First-principles data

formula  space group  case  experimental value  theory  remark  result
rutile HfO$_{2}$  -  (001) biaxial strain, ε = +2%  -  DFT-PBE  -  strain-induced change in total energy 10.67 meV/atom; average in-plane normal stress (+ tensile, − compressive) 6.821 GPa
orthorhombic Cu$_{4}$CoNiSn$_{2}$ intermetallic  Amm2, #38  under uniaxial strain of +1.2% in the [001] direction  -  SevenNet-l3i5 (machine-learned potential)  -  strain-induced change in total energy 0.616 meV/atom; uniaxial normal stress (compression negative) 1.184 GPa
cubic RbPbCl$_{3}$  -  at 2 gigapascals  -  GW (G0W0 from PBE)  -  calculated energy band gap 2.97 eV
monoclinic ordered Sn$_{0.75}$Ge$_{0.25}$Se  Cm, #8  -  -  rev-vdW-DF2  -  enthalpy of formation -0.25 eV per atom
Mg3Hg5S7Se  P3m1  -  -  DFT-PBEsol  -  enthalpy of formation -0.66 eV per atom
HgBi2  P6/mmm  -  -  DFT-PBE  -  mean density of states in a window of roughly ±0.2 eV centred on E$_{F}$ 0.503 states/eV per atom; average v$_{F}$ 9.548 10⁵ m/s; G$_{VRH}$ 12.77 GPa; Young's modulus E in the Hill approximation 34.81 GPa; elastic modulus C$_{11}$ 63.17 GPa; elastic modulus C$_{12}$ 41.79 GPa
trigonal La$_{2}$S$_{2}$Se  P$\bar{3}$m1, #164  -  -  HSE06+D3(BJ)  -  calculated E$_{g}$^dir 2.969 eV
orthorhombic Sc$_{2}$NbVAl$_{4}$Sb$_{4}$  C222, #21  (010) biaxial strain, ε = +0.8%  -  MACE-MPA-0 (machine-learned potential)  -  strain-induced change in total energy 1.296 meV/atom; average in-plane normal stress (+ tensile, − compressive) 1.288 GPa
orthorhombic zinc vanadium chromium oxide (ZnVCrO$_{4}$)  Imma, #74  -  -  PET-OMat-S (machine-learned potential)  -  bulk modulus K 166 GPa
MnNi  R-3m  on the lattice of MoNi  unstrained MnNi (L1_0, P4/mmm): band gap 0 eV (a metal, no gap)  DFT (LDA)  -  calculated energy band gap 0.00 eV
La3Pd3As4  I-43d  -  -  DFT-PBEsol  -  mean density of states in a window of roughly ±0.4 eV centred on E$_{F}$ 0.773 states/eV per atom
BaSrFeBiO6  F-43m  +1% uniaxial strain along [110], other dimensions held  -  DFT-PBEsol  not the ground state  largest on-site spin moment 2.287 Bohr magnetons; strain-induced change in total energy 0.345 meV/atom; uniaxial normal stress (compression negative) 1.230 GPa
hexagonal ZnS  -  (0001) biaxial strain, ε = -0.8%  unstrained ZnS (wurtzite 2H, P63mc): density 4.09 g/cm³ (X-ray density); unstrained ZnS (wurtzite, P63mc): a = 3.82, c = 6.26 Å (300 K)  DFT-PBEsol  -  lattice constant a 3.753 Å; cell length c 6.244 Å; crystallographic density D$_{x}$ 4.249 g/cm³; mean nearest-neighbour (NN) spacing 2.311 Å; d$_{min}$(Zn–first shell) 2.311 Å; maximum first-shell Zn–neighbour separation r$_{max}$ 2.320 Å
orthorhombic YBi$_{2}$ intermetallic  Cmce, #64  -  -  revPBE  -  mean density of states in a window of roughly ±0.4 eV centred on E$_{F}$ 0.396 states/eV per atom
rhombohedral FePd intermetallic  R$\bar{3}$m, #166  -  FePd (P4/mmm): ordered moment 2.9 μB (for Fe, neutron diffraction)  PW91  -  mean density of states in a window of roughly ±0.2 eV centred on E$_{F}$ 0.826 states/eV per atom; average v$_{F}$ 3.983 10⁵ m/s; degree of spin polarisation around E$_{F}$ -67.34 %; largest on-site spin moment 2.886 Bohr magnetons
Ba3SrMn4F16  Cm  -  -  PBE+U  -  enthalpy of formation -3.58 eV per atom